{"compound": "AlZn5Ni6", "space_group": "P2/m", "method": "phonons alone in r2SCAN, at 300 K", "electron mean free path λ at 300 K (r2SCAN, with any SOC correction) [nm]": 25.6, "ρph(300 K) [uOhm cm]": 4.46}
{"compound": "Zr4MgN5", "space_group": "I4/m", "method": "phonons alone in r2SCAN, at 300 K", "electron mean free path λ at 300 K (r2SCAN, with any SOC correction) [nm]": 7.1, "phonon contribution to the electrical resistivity at 300 K at the r2SCAN level, with any spin-orbit coupling (SOC) correction included [uOhm cm]": 18.76}
{"compound": "Sc3SiS2", "space_group": "Immm", "method": "phonons alone in r2SCAN, at 300 K", "electron mean free path λ at 300 K (r2SCAN, with any SOC correction) [nm]": 11.1, "ρph(300 K) [uOhm cm]": 17.27}
{"compound": "Nb5Sb4", "space_group": "I4/m", "method": "the Boltzmann equation for a metal (on r2SCAN's electron-phonon coupling, with PBEsol's spin-orbit correction)", "electron mean free path λ at 300 K (r2SCAN, with any SOC correction) [nm]": 4.9, "phonon contribution to the electrical resistivity at 300 K at the r2SCAN level, with any spin-orbit coupling (SOC) correction included [uOhm cm]": 59.13, "r2SCAN square-wire resistivity ρ (w = 8 nm, T = 300 K, any SOC correction included) [uOhm cm]": 64.8, "Drude relaxation time at 300 K (r2SCAN, with any spin-orbit correction) [fs]": 12.1, "resistivity anisotropy ρ_max/ρ_min": 1.55, "smallest principal value of the phonon-limited resistivity tensor at 300 K [uOhm cm]": 45.22}
{"compound": "ZnIr3", "space_group": "Imm2", "method": "the Boltzmann equation for a metal (on r2SCAN's electron-phonon coupling, with PBEsol's spin-orbit correction)", "electron mean free path λ at 300 K (r2SCAN, with any SOC correction) [nm]": 7.3, "phonon contribution to the electrical resistivity at 300 K at the r2SCAN level, with any spin-orbit coupling (SOC) correction included [uOhm cm]": 15.05, "r2SCAN square-wire resistivity ρ (w = 8 nm, T = 300 K, any SOC correction included) [uOhm cm]": 12.8, "τ_Drude(300 K) [fs]": 12.2, "ρ_max/ρ_min over directions (r2SCAN, SOC-corrected where applicable)": 3.07, "phonon-limited resistivity at 300 K along the most conductive direction (r2SCAN, with any spin-orbit correction) [uOhm cm]": 9.35}
{"compound": "ZnCaSi", "space_group": "P6_3/mmc", "method": "phonons alone in r2SCAN, at 300 K", "electron mean free path λ at 300 K (r2SCAN, with any SOC correction) [nm]": 17.7, "ρph(300 K) [uOhm cm]": 80.39}
{"compound": "Ni2La2Si", "space_group": "Immm", "method": "phonons alone in r2SCAN, at 300 K", "electron mean free path λ at 300 K (r2SCAN, with any SOC correction) [nm]": 1.9, "ρph(300 K) [uOhm cm]": 112.16}
{"compound": "In4NiPr", "space_group": "Cmcm", "method": "phonons alone in r2SCAN, at 300 K", "electron mean free path λ at 300 K (r2SCAN, with any SOC correction) [nm]": 8.4, "phonon contribution to the electrical resistivity at 300 K at the r2SCAN level, with any spin-orbit coupling (SOC) correction included [uOhm cm]": 25.48}
{"compound": "ZrAuZn2", "space_group": "Cmcm", "method": "the Boltzmann equation for a metal (on r2SCAN's electron-phonon coupling, with PBEsol's spin-orbit correction)", "electron mean free path λ at 300 K (r2SCAN, with any SOC correction) [nm]": 5.8, "phonon contribution to the electrical resistivity at 300 K at the r2SCAN level, with any spin-orbit coupling (SOC) correction included [uOhm cm]": 28.10, "r2SCAN square-wire resistivity ρ (w = 8 nm, T = 300 K, any SOC correction included) [uOhm cm]": 32.2, "τ_Drude(300 K) [fs]": 8.9, "ρ_max/ρ_min over directions (r2SCAN, SOC-corrected where applicable)": 1.51, "phonon-limited resistivity at 300 K along the most conductive direction (r2SCAN, with any spin-orbit correction) [uOhm cm]": 22.70}
{"compound": "GaRhLi2", "space_group": "F-43m", "method": "phonons alone in r2SCAN, at 300 K", "electron mean free path λ at 300 K (r2SCAN, with any SOC correction) [nm]": 12.0, "phonon contribution to the electrical resistivity at 300 K at the r2SCAN level, with any spin-orbit coupling (SOC) correction included [uOhm cm]": 8.26}
{"compound": "AlTcSc", "space_group": "Imma", "method": "phonons alone in r2SCAN, at 300 K", "electron mean free path λ at 300 K (r2SCAN, with any SOC correction) [nm]": 4.7, "ρph(300 K) [uOhm cm]": 24.93}
{"compound": "VNbB3", "space_group": "Cmcm", "method": "phonons alone in r2SCAN, at 300 K", "electron mean free path λ at 300 K (r2SCAN, with any SOC correction) [nm]": 7.2, "ρph(300 K) [uOhm cm]": 16.81}
{"compound": "AuSb", "space_group": "Fm-3m", "method": "the Boltzmann equation for a metal (on r2SCAN's electron-phonon coupling, with PBEsol's spin-orbit correction)", "electron mean free path λ at 300 K (r2SCAN, with any SOC correction) [nm]": 6.4, "phonon contribution to the electrical resistivity at 300 K at the r2SCAN level, with any spin-orbit coupling (SOC) correction included [uOhm cm]": 12.26, "r2SCAN square-wire resistivity ρ (w = 8 nm, T = 300 K, any SOC correction included) [uOhm cm]": 17.8, "τ_Drude(300 K) [fs]": 4.3, "ρ_max/ρ_min over directions (r2SCAN, SOC-corrected where applicable)": 1.00, "phonon-limited resistivity at 300 K along the most conductive direction (r2SCAN, with any spin-orbit correction) [uOhm cm]": 12.26}
{"compound": "PbZr4C3", "space_group": "R-3m", "method": "the Boltzmann equation for a metal (on r2SCAN's electron-phonon coupling, with PBEsol's spin-orbit correction)", "electron mean free path λ at 300 K (r2SCAN, with any SOC correction) [nm]": 6.7, "ρph(300 K) [uOhm cm]": 28.25, "r2SCAN square-wire resistivity ρ (w = 8 nm, T = 300 K, any SOC correction included) [uOhm cm]": 37.2, "Drude relaxation time at 300 K (r2SCAN, with any spin-orbit correction) [fs]": 11.0, "ρ_max/ρ_min over directions (r2SCAN, SOC-corrected where applicable)": 2.51, "phonon-limited resistivity at 300 K along the most conductive direction (r2SCAN, with any spin-orbit correction) [uOhm cm]": 22.58}
{"compound": "AuCu3-type ScIn3", "space_group": "Pm-3m", "method": "phonons alone in r2SCAN, at 300 K", "electron mean free path λ at 300 K (r2SCAN, with any SOC correction) [nm]": 8.4, "phonon contribution to the electrical resistivity at 300 K at the r2SCAN level, with any spin-orbit coupling (SOC) correction included [uOhm cm]": 15.14}
{"compound": "Be2PtTa2", "space_group": "P4/mbm", "method": "the Boltzmann equation for a metal (on r2SCAN's electron-phonon coupling, with PBEsol's spin-orbit correction)", "electron mean free path λ at 300 K (r2SCAN, with any SOC correction) [nm]": 7.4, "ρph(300 K) [uOhm cm]": 44.67, "r2SCAN square-wire resistivity ρ (w = 8 nm, T = 300 K, any SOC correction included) [uOhm cm]": 47.0, "Drude relaxation time at 300 K (r2SCAN, with any spin-orbit correction) [fs]": 16.4, "ρ_max/ρ_min over directions (r2SCAN, SOC-corrected where applicable)": 1.95, "phonon-limited resistivity at 300 K along the most conductive direction (r2SCAN, with any spin-orbit correction) [uOhm cm]": 30.20}
{"compound": "NbTa2B2", "space_group": "P4/mbm", "method": "the Boltzmann equation for a metal (on r2SCAN's electron-phonon coupling, with PBEsol's spin-orbit correction)", "electron mean free path λ at 300 K (r2SCAN, with any SOC correction) [nm]": 18.8, "ρph(300 K) [uOhm cm]": 8.94, "r2SCAN square-wire resistivity ρ (w = 8 nm, T = 300 K, any SOC correction included) [uOhm cm]": 20.3, "Drude relaxation time at 300 K (r2SCAN, with any spin-orbit correction) [fs]": 25.7, "ρ_max/ρ_min over directions (r2SCAN, SOC-corrected where applicable)": 1.64, "phonon-limited resistivity at 300 K along the most conductive direction (r2SCAN, with any spin-orbit correction) [uOhm cm]": 6.62}
{"compound": "MoB3 (molybdenum triboride)", "space_group": "R-3m", "method": "phonons alone in r2SCAN, at 300 K", "electron mean free path λ at 300 K (r2SCAN, with any SOC correction) [nm]": 17.4, "ρph(300 K) [uOhm cm]": 19.83}
{"compound": "Heusler AlHfNi2", "method": "the Boltzmann equation for a metal (on r2SCAN's electron-phonon coupling, with PBEsol's spin-orbit correction)", "electron mean free path λ at 300 K (r2SCAN, with any SOC correction) [nm]": 3.1, "phonon contribution to the electrical resistivity at 300 K at the r2SCAN level, with any spin-orbit coupling (SOC) correction included [uOhm cm]": 37.47, "r2SCAN square-wire resistivity ρ (w = 8 nm, T = 300 K, any SOC correction included) [uOhm cm]": 43.5, "τ_Drude(300 K) [fs]": 6.14, "ρ_max/ρ_min over directions (r2SCAN, SOC-corrected where applicable)": 1.00, "phonon-limited resistivity at 300 K along the most conductive direction (r2SCAN, with any spin-orbit correction) [uOhm cm]": 37.47}
{"compound": "Rh3LaGe2", "space_group": "P6_3/mmc", "method": "phonons alone in r2SCAN, at 300 K", "electron mean free path λ at 300 K (r2SCAN, with any SOC correction) [nm]": 5.2, "ρph(300 K) [uOhm cm]": 31.37}
{"compound": "Hf5BSb3", "space_group": "P6_3/mcm", "method": "the Boltzmann equation for a metal (on r2SCAN's electron-phonon coupling, with PBEsol's spin-orbit correction)", "electron mean free path λ at 300 K (r2SCAN, with any SOC correction) [nm]": 8.7, "phonon contribution to the electrical resistivity at 300 K at the r2SCAN level, with any spin-orbit coupling (SOC) correction included [uOhm cm]": 53.28, "r2SCAN square-wire resistivity ρ (w = 8 nm, T = 300 K, any SOC correction included) [uOhm cm]": 55.9, "τ_Drude(300 K) [fs]": 20.8, "ρ_max/ρ_min over directions (r2SCAN, SOC-corrected where applicable)": 1.98, "phonon-limited resistivity at 300 K along the most conductive direction (r2SCAN, with any spin-orbit correction) [uOhm cm]": 35.68}
{"compound": "Sr4Pd3Hg", "space_group": "Pmm2", "method": "the Boltzmann equation for a metal (on r2SCAN's electron-phonon coupling, with PBEsol's spin-orbit correction)", "electron mean free path λ at 300 K (r2SCAN, with any SOC correction) [nm]": 12.6, "phonon contribution to the electrical resistivity at 300 K at the r2SCAN level, with any spin-orbit coupling (SOC) correction included [uOhm cm]": 27.10, "r2SCAN square-wire resistivity ρ (w = 8 nm, T = 300 K, any SOC correction included) [uOhm cm]": 36.5, "Drude relaxation time at 300 K (r2SCAN, with any spin-orbit correction) [fs]": 20.4, "resistivity anisotropy ρ_max/ρ_min": 2.01, "smallest principal value of the phonon-limited resistivity tensor at 300 K [uOhm cm]": 19.64}
{"compound": "PtTe", "space_group": "R-3m", "method": "the Boltzmann equation for a metal (on r2SCAN's electron-phonon coupling, with PBEsol's spin-orbit correction)", "electron mean free path λ at 300 K (r2SCAN, with any SOC correction) [nm]": 8.8, "phonon contribution to the electrical resistivity at 300 K at the r2SCAN level, with any spin-orbit coupling (SOC) correction included [uOhm cm]": 15.39, "r2SCAN square-wire resistivity ρ (w = 8 nm, T = 300 K, any SOC correction included) [uOhm cm]": 24.9, "τ_Drude(300 K) [fs]": 10.8, "ρ_max/ρ_min over directions (r2SCAN, SOC-corrected where applicable)": 2.41, "phonon-limited resistivity at 300 K along the most conductive direction (r2SCAN, with any spin-orbit correction) [uOhm cm]": 12.39}
{"compound": "Zr2ScN3", "space_group": "I4/mmm", "method": "phonons alone in r2SCAN, at 300 K", "electron mean free path λ at 300 K (r2SCAN, with any SOC correction) [nm]": 7.4, "phonon contribution to the electrical resistivity at 300 K at the r2SCAN level, with any spin-orbit coupling (SOC) correction included [uOhm cm]": 14.14}
{"compound": "WNbB3", "space_group": "Cmcm", "method": "the Boltzmann equation for a metal (on r2SCAN's electron-phonon coupling, with PBEsol's spin-orbit correction)", "electron mean free path λ at 300 K (r2SCAN, with any SOC correction) [nm]": 5.2, "phonon contribution to the electrical resistivity at 300 K at the r2SCAN level, with any spin-orbit coupling (SOC) correction included [uOhm cm]": 21.35, "r2SCAN square-wire resistivity ρ (w = 8 nm, T = 300 K, any SOC correction included) [uOhm cm]": 22.3, "τ_Drude(300 K) [fs]": 7.28, "ρ_max/ρ_min over directions (r2SCAN, SOC-corrected where applicable)": 2.84, "phonon-limited resistivity at 300 K along the most conductive direction (r2SCAN, with any spin-orbit correction) [uOhm cm]": 14.75}
{"compound": "β-Nb2N", "space_group": "P-31m", "method": "phonons alone in r2SCAN, at 300 K", "electron mean free path λ at 300 K (r2SCAN, with any SOC correction) [nm]": 5.0, "ρph(300 K) [uOhm cm]": 32.86, "experimental value": "Nb2N (phase not stated): resistivity = 142 μΩ cm (293 K)"}
{"compound": "AgBr2", "space_group": "C2/m", "method": "phonons alone in r2SCAN, at 300 K", "electron mean free path λ at 300 K (r2SCAN, with any SOC correction) [nm]": 2.3, "phonon contribution to the electrical resistivity at 300 K at the r2SCAN level, with any spin-orbit coupling (SOC) correction included [uOhm cm]": 99.71}
{"compound": "RhMg2Er2", "space_group": "I4/mmm", "method": "phonons alone in r2SCAN, at 300 K", "electron mean free path λ at 300 K (r2SCAN, with any SOC correction) [nm]": 9.8, "phonon contribution to the electrical resistivity at 300 K at the r2SCAN level, with any spin-orbit coupling (SOC) correction included [uOhm cm]": 16.79}
{"compound": "MAX-phase AlHf2C", "method": "the Boltzmann equation for a metal (on r2SCAN's electron-phonon coupling, with PBEsol's spin-orbit correction)", "electron mean free path λ at 300 K (r2SCAN, with any SOC correction) [nm]": 11.0, "phonon contribution to the electrical resistivity at 300 K at the r2SCAN level, with any spin-orbit coupling (SOC) correction included [uOhm cm]": 16.48, "r2SCAN square-wire resistivity ρ (w = 8 nm, T = 300 K, any SOC correction included) [uOhm cm]": 22.1, "Drude relaxation time at 300 K (r2SCAN, with any spin-orbit correction) [fs]": 16.7, "ρ_max/ρ_min over directions (r2SCAN, SOC-corrected where applicable)": 4.36, "phonon-limited resistivity at 300 K along the most conductive direction (r2SCAN, with any spin-orbit correction) [uOhm cm]": 12.25}
{"compound": "YCa2O3", "space_group": "Immm", "method": "phonons alone in r2SCAN, at 300 K", "electron mean free path λ at 300 K (r2SCAN, with any SOC correction) [nm]": 8.0, "ρph(300 K) [uOhm cm]": 20.76}
{"compound": "Cu2Ac3Si4", "space_group": "C2/m", "method": "the Boltzmann equation for a metal (on r2SCAN's electron-phonon coupling, with PBEsol's spin-orbit correction)", "electron mean free path λ at 300 K (r2SCAN, with any SOC correction) [nm]": 5.4, "phonon contribution to the electrical resistivity at 300 K at the r2SCAN level, with any spin-orbit coupling (SOC) correction included [uOhm cm]": 56.34, "r2SCAN square-wire resistivity ρ (w = 8 nm, T = 300 K, any SOC correction included) [uOhm cm]": 58.8, "τ_Drude(300 K) [fs]": 12.0, "ρ_max/ρ_min over directions (r2SCAN, SOC-corrected where applicable)": 3.76, "phonon-limited resistivity at 300 K along the most conductive direction (r2SCAN, with any spin-orbit correction) [uOhm cm]": 39.84}
{"compound": "CuRh2Zr", "space_group": "P4/mmm", "method": "phonons alone in r2SCAN, at 300 K", "electron mean free path λ at 300 K (r2SCAN, with any SOC correction) [nm]": 7.9, "phonon contribution to the electrical resistivity at 300 K at the r2SCAN level, with any spin-orbit coupling (SOC) correction included [uOhm cm]": 19.23}